Simulation summary

r2SCAN predicts that Ti6VIn (R-3m, #166) has a wavelength of the reflectance dip of 460 nm and a reflectance R(λ_dip) of 48 %. r2SCAN gives Pt2SnGe2 (C2/m, #12) a wavelength of the reflectance dip of 440 nm and a reflectance R(λ_dip) of 50 %.